Simulation summary

Q: What does HSE06 give for a slab cut parallel to the (110) plane of La₃CuO₆ (slab thickness of about 10 Å, surface indexed in the ordered cell)?
A: The calculated energy band gap is 2.22 eV.

Task: estimate the HSE06 result for the (11-20) surface of UHg2 [P6/mmm] (10.1 Å film).
Answer: calculated energy band gap 0.00 eV